At the ωB97M-V/SMD//B3LYP-D4 level, the second transition state in the aqueous cleavage of the Sn-O bond of Sn(OH)3-OSn(OH)3 (a cluster model of SnO2) by acetic acid (3 further explicit waters, etchant at 1 mol/L, a path on which the metal first binds the new group; at this point: Sn-O forms and Sn-O breaks) shows a WBI(Sn–O_leaving) of 0.10, an IAO atomic charge at the Sn centre of 1.93 e, an IAO atomic charge on the departing O atom of -0.91 e and a Sn-O Wiberg bond order (forming bond) of 0.31.
At the r2SCAN on r2SCAN+rVV10 geometries level, a B atom (bonded to 3 F, and to N of the surface) of intact adsorbed BF3 on bare TiN(100) (coverage 0.86 per nm²) shows a ground-state Bader charge of B of 2.40 e, a q<sub>Bader</sub>(B) with the core hole (hole charge included) of 1.90 e and an adsorbate Bader electron gain in the core-hole state (overstates charge transfer) of 0.93.
According to r2SCAN, an In atom (bonded to 5 O; to 6 O without the defect; 2.82 Å from the defect) at an O vacancy (charge 0; the missing O was bonded to 2 In and 2 Zn; nearest metals Zn at 1.6 Å, Zn at 1.8 Å, In at 1.9 Å, In at 2.8 Å and Zn at 2.9 Å) in amorphous oxide of In and Zn in the atomic ratio 1:3 (remark: not checked against measurements; a learned potential made the glass; with the core hole its sign may differ) has an initial-state In 1s core-level binding energy shift relative to the In average in the defect-free film of 0.08 eV and an In 1s binding energy shift in the initial-state approximation, relative to the same atom without the defect of 0.09 eV.
At the ωB97X-D3(BJ) level, gaseous SiF(OH)(OSiH3)2 shows an electric dipole moment of 1.27 D.
At the HSE06 level, oxygen vacancy with incorporated nitrogen near the interface between amorphous HfO<sub>2</sub> and the amorphous In<sub>3</sub>GaZn<sub>2</sub>O<sub>8</sub> beneath it (0.0 Å into the amorphous HfO2 from interface 2) (remark: one site in one model; this method missed its lab check) shows an isotropic N-14 hyperfine coupling constant of the atom with the largest spin density, charge state +4 of 27.9 MHz.
According to ωB97M-V//PBE0-D3(BJ), the gas-phase reaction YCp3(C2H4) → YCp3 + C2H4 (remark: not checked against measurements) has a bond dissociation enthalpy at 298 K of 20.5 kJ mol⁻¹, a reaction Gibbs free energy at 298 K and 1 bar of -19 kJ mol⁻¹, a reaction Gibbs free energy at 500 K and 1 bar of -46 kJ mol⁻¹ and a reaction Gibbs free energy at 700 K and 1 bar of -72 kJ mol⁻¹.
According to r2SCAN, a metal with a share of the trapped electrons at an O vacancy holding one H (charge -1; with two electrons trapped on metals) in amorphous In-Ga-Zn-O (In:Ga:Zn = 1:1:2) (remark: such values missed their lab check; a learned potential made the glass; most sites may ionize in a larger cell; some sites include a lasting rearrangement of the glass; most sites are probably less stable than at charge +1) has a magnitude of the ⁶⁷Zn quadrupole coupling constant C_Q, averaged over 6 sites where the metal is Zn of 23.2 MHz, a minimum absolute nuclear quadrupole coupling constant C_Q of zinc-67 among 6 sites where that atom is zinc of 13.1 MHz, a 6-site maximum of the magnitude of C_Q = eQV_zz/h for Zn-67 where the atom in question is Zn of 37.3 MHz and a 1σ width of the distribution of zinc-67 quadrupolar coupling (C_Q) magnitudes over 6 Zn sites of 8.1 MHz.
According to PBEsol, the type A step (close-packed edge, {100}-type riser) between (111) terraces of cubic copper (space group No. 225) (unreconstructed, one layer high, from the vicinal (557) surface with terraces 12.4 Å wide, mean over the Cu atoms with 9 neighbours within 3.03 Å) has an outward displacement from the bulk position normal to the vicinal surface of -0.05 Å, a mean bond-length relaxation (d − d<sub>bulk</sub>)/d<sub>bulk</sub> of -0.7 % and a centre of gravity of the occupied d states referenced to the Fermi energy of -2.60 eV.
According to RPBE//r2SCAN+rVV10, the reaction Mo(CO)6 → Mo(CO)5* + CO (neutral ligand's displacement) on hydroxylated m-HfO<sub>2</sub>(-111) with 2.3 terminal and 2.3 bridging OH groups per nm² (1.31 nm² cell) (remark: not checked against measurements; a more strongly bound state lies off this path) has an adsorption energy of the reactant before it reacts (negative values mean binding) of 0.49 eV.
According to r2SCAN-D4//ωB97X-D3(BJ), the reaction OsOF<sub>3</sub>(g) + e⁻ → OsOF<sub>2</sub>⁺(g) + F(g) + 2e⁻ (remark: not checked against measurements) has a thermochemical onset at 0 K of 13.58 eV.
At the r2SCAN+rVV10//rev-vdW-DF2 level, bond cleavage in TaNI<sub>2</sub>* yielding TaNI* + I* on ε-TaN(10-11) terminated by N atoms (remark: this method puts whole depositions too far uphill) shows a reaction energy with each species adsorbed separately of -0.11 eV.
According to PBEsol + Boltzmann transport with a constant mean free path, tetragonal AuSi<sub>3</sub>Sr (space group No. 107) (r2SCAN structure) (remark: not checked against measurements) has an orbital contribution to the transverse MR ratio (3-axis avg., B·λ = 100 T·nm) of 1.8 %, an orbital contribution to the transverse MR ratio (3-axis avg., B·λ = 1000 T·nm) of 26 %, an orbital Δρ<sub>∥</sub>/ρ<sub>0</sub> averaged over three axes at Bℓ = 100 T·nm of 1.0 % and an orbital Δρ<sub>∥</sub>/ρ<sub>0</sub> averaged over three axes at Bℓ = 1000 T·nm of 7.6 %.
According to HSE06, Mn hopping between interstitial positions in zinc monoxide (path: the lowest for long-range travel, charge +2) (remark: a rival form or path lies close; not checked against measurements) has an activation volume for migration (positive when the barrier increases with pressure) of 1.7 Å3.
According to r2SCAN, a-Ga-Zn-O (Ga:Zn = 1:1) containing an H_i defect (charge 0, with H bonded to Zn at 1.72 Å, Zn at 1.81 Å, and 2.49 Å from the nearest O) (remark: a learned potential made the glass) has a Bader charge of the hydrogen atom of -0.19 e.
At the optB86b-vdW level, a parallel bilayer of MoSe2 sliding from AbA BcB to AbA CaC stacking (at -1% biaxial strain, sites lettered from the bottom, anions in capitals) (remark: not checked against measurements; sensitive to the choice of valence shells) shows an interlayer BE of 24.94 meV Å⁻², a sliding energy barrier of 15.95 meV per unit cell, an areal sliding energy barrier of 1.735 meV Å⁻² and a critical shear stress for interlayer sliding of 468 MPa.
At the r2SCAN-D4/SMD//B3LYP-D4 level, the wet-etch step in which OH⁻(aq) breaks the Si-Si bond of Si(SiH<sub>3</sub>)(SnH<sub>3</sub>)(OH)-SiH<sub>3</sub> (cluster model of SiGeSn) (3 further explicit waters, etchant at 1 mol/L, associative path) (remark: this method missed its lab check) shows a complexation free energy at 25 °C (reactant complex minus separated reactants) of -23.8 kJ mol⁻¹, a G(TS1) − G(separated reactants) for Si–O bond formation with H transfer at 25 °C of 29.0 kJ mol⁻¹, a Gibbs free energy of the first intermediate (adduct) relative to the separated reactants at 25 °C of 28.6 kJ mol⁻¹, a free energy of intermediate 2, with the bond cleaved and a new group on the centre, relative to the isolated reactants at 25 °C of 5.1 kJ mol⁻¹, a Gibbs energy ΔG of transition state 3 (hydrogen transfer step) with respect to infinitely separated reactants at 25 °C of -1.4 kJ mol⁻¹ and a relative free energy of the product complex (PC) at 25 °C, with the sum of the isolated reactants set to zero of -90.5 kJ mol⁻¹.
According to HSE06, a defect pair of the O self-interstitial and the O self-interstitial (O<sub>i</sub>–O<sub>i</sub>) in corundum (aluminum(III) oxide) (charge +2, spin 1, about C1 symmetry, nucleus: O with 1 O at 1.31 Å and 1 Al at 1.79 Å, part of the defect, 3.4 Å from the atom with the most spin) has a smallest-magnitude principal value of the ¹⁷O hyperfine tensor of 24.9 MHz, a ¹⁷O principal hyperfine coupling constant (middle by magnitude) of 26.0 MHz, a largest-magnitude principal value of the ¹⁷O hyperfine tensor of -118 MHz and a core spin-polarisation contribution to A<sub>iso</sub>(¹⁷O) of 39.7 MHz.
According to PBEsol, the band of the bend of SiH bonded to three Si (4 modes per cell) at the reacting site before the step Cl* + H* → HCl(g) (at two bonded surface atoms (Si-Cl and Ge-H)) on otherwise H-covered Si(110) (1.3 nm² cell) (remark: not checked against measurements) has an IR band intensity per simulation cell (electric field along the surface normal) of 1.6 km/mol.
According to transition-state theory on r2SCAN+rVV10, one Ar atom in SiO<sub>2</sub> glass of ordinary density modelled by the bond-switching method (at one cell's bottleneck, in a ring of 7 Si and 7 O atoms, centred 2.33 Å from the nearest atom of the undisturbed glass, closest contact Ar to O 2.62 Å) (remark: this method missed its lab check on average over such films; the glass is a bond-switching model; uncertain by an order of magnitude or more; this model of silica is too open, and so too permeable) has a cell-specific log10 permeability (mol/(m s Pa), dilute gas, T = 25 °C) of -30.3, a cell-specific log10 permeability (mol/(m s Pa), dilute gas, T = 200 °C) of -24.4, a cell-specific log10 permeability (mol/(m s Pa), dilute gas, T = 400 °C) of -21.3 and a cell-specific log10 permeability (mol/(m s Pa), dilute gas, T = 900 °C) of -18.3.
At the dielectric-dependent range-separated hybrid r2SCAN level, substitutional defect P_In in an unsupported InSe sheet one monolayer thick (remark: a charge is only barely stable) shows a favored charge state with the Fermi energy at the gap centre of 0.00 e, a maximum stable defect charge q<sub>max</sub> of 2 e and a lowest stable charge state of -2 e.
At the RPBE at r2SCAN's lattice level, a defect pair of Cl at the C position and the H interstitial (Cl<sub>C</sub>–H<sub>i</sub>) in 4H-carborundum (4H polytype, charge +1, C1 symmetry, local vibrational mode: the highest of 3, mainly a stretch of Si-H) shows a mode frequency (harmonic) of 2224 1/cm.
At the r2SCAN level, a Ga atom (bonded to 4 O; 3.98 Å from the defect) at an O vacancy (charge 0; the missing O was bonded to 1 Ga and 3 Zn; nearest metals Zn at 1.5 Å, Zn at 1.6 Å, Zn at 1.9 Å, Ga at 2.6 Å and Zn at 3.1 Å) in amorphous In-Ga-Zn oxide (In:Ga:Zn = 1:3:6) (remark: such values missed their lab check; a learned potential made the glass; includes a lasting rearrangement of the glass) shows a ⁷¹Ga NMR quadrupolar coupling parameter C_Q of -17.7 MHz and a quadrupolar asymmetry parameter η<sub>Q</sub> of 0.44.
According to HSE06, Ag on Ga's site in β-Ga2O3 (space group C2/m) (in its lowest form at each charge) (remark: the supercell may bias an open shell's anisotropy; not checked against measurements) has an ε(0/-1) − E<sub>VBM</sub> at ΔV/V = -1.5% (hydrostatic) of 2.343 eV, an ε(0/-1) − E<sub>VBM</sub> at ΔV/V = +1.5% (hydrostatic) of 2.232 eV, a (0/-1) charge transition level above the VBM at -2% biaxial strain in the (001) plane of 2.400 eV, a (0/-1) charge transition level above the VBM at +2% biaxial strain in the (001) plane of 2.059 eV, an ε(0/-1) − E<sub>VBM</sub> under [100] uniaxial stress at -1% strain of 2.281 eV and an ε(0/-1) − E<sub>VBM</sub> under [100] uniaxial stress at +1% strain of 2.288 eV.
According to transition-state theory on optB88-vdW//r2SCAN+rVV10, methoxo(methyl)bis(methylcyclopentadienyl)hafnium adsorbed on a full inhibitor layer of bis(dimethylamino)dimethylsilane (bound by SiMe2(NMe2)2 → SiC6H17N2* + ½ H2; 1.9 per nm²), less one molecule per cell, on bare Ru(0001) (1.57 nm² cell) (remark: not checked against measurements; with estimated vibrations) has an Arrhenius activation energy of molecular desorption at 250 °C of 1.45 eV, a log10 of the molecular desorption rate constant in s⁻¹ at 150 °C of 4.1, a log10 of the molecular desorption rate constant in s⁻¹ at 250 °C of 7.4 and a log10 of the molecular desorption rate constant in s⁻¹ at 350 °C of 9.7.